2H-molybdenum(IV) sulfide, Pt incorporated on the Mo sublattice, 1 in every 8 substituted; rVV10; substitution energy 4.27 eV
bismuth platinate pyrochlore, Ga incorporated on the Pt sublattice, 1 in every 8 substituted; r²SCAN+rVV10; substitution energy -3.24 eV
SnSrS2 [Pmc21], Br incorporated on the S sublattice (next to 4 Sn and 2 Sr), 1 in every 16 substituted; r2SCAN meta-GGA (remark: doubtful: it includes the strain energy of another functional's geometry); substitution energy 0.53 eV
BaWN3 [C2/m], O substituting for N (next to 1 N), 1 in 18; DFT (PBEsol); substitution energy -0.85 eV
HfInCuSe4 [Imma], Cd incorporated on the Cu sublattice, 1 in every 4 substituted; r2SCAN meta-GGA; substitution energy -0.25 eV
InAuPt6 [P4/mmm], Ag incorporated on the Pt sublattice (next to 4 Au and 8 Pt), 1 in every 24 substituted; DFT (PBEsol); substitution energy 0.19 eV
AlIn5As2Sb4 [Pm], Sn incorporated on the In sublattice (site 1 of 5), 1 in every 10 substituted; r²SCAN+rVV10 (remark: doubtful); substitution energy 0.93 eV
FeMnBr4 [R-3m], Te incorporated on the Br sublattice (next to 3 Mn), 1 in every 16 substituted; rVV10; substitution energy 1.99 eV
SnZrScC [P-6m2], N incorporated on the C sublattice, 1 in every 8 substituted; WC (remark: doubtful: it includes the strain energy of another functional's geometry); substitution energy -2.69 eV
InPd3 [Pm-3m], Co incorporated on the Pd sublattice, 1 in every 24 substituted; MACE-MPA-0 (machine-learned potential); substitution energy 0.95 eV
β-Al9Mn3Si, Cr incorporated on the Mn sublattice, 1 in every 6 substituted; PET-OMat-S (machine-learned potential); substitution energy 0.56 eV
CrMoC2 [P-3m1], Ni incorporated on the Cr sublattice (site 1 of 2), 1 in every 8 substituted; r2SCAN meta-GGA; substitution energy 1.78 eV